Simulation summary

- tetragonal B<sub>2</sub>Rh<sub>5</sub>Sc<sub>2</sub>Ti (#127), P-for-B substitution, 1-in-8 replacement: BLYP density of electronic states g(E) within roughly 0.4 eV on either side of the Fermi level 0.358 states/eV per atom
- Ca2Pt6Pd2P (Cm), Au substituting for Pt (8-fold site), 1 in 18: HSE12s density of electronic states g(E) within roughly 0.4 eV on either side of the Fermi level 0.352 states/eV per atom
- L21 Co<sub>2</sub>FeSi, W-for-Si substitution, 1-in-8 replacement: HSE density of electronic states g(E) within roughly 0.4 eV on either side of the Fermi level 0.191 states/eV per atom, spin polarization near the Fermi level 82.70 %, total magnetic moment per cell 49.99 Bohr magnetons, largest on-site spin moment 3.351 Bohr magnetons
- rhombohedral InScTe<sub>2</sub> (#160), Bi-for-Te substitution (site 1 of 2), 1-in-14 replacement: r²SCAN density of electronic states g(E) within roughly 0.4 eV on either side of the Fermi level 0.141 states/eV per atom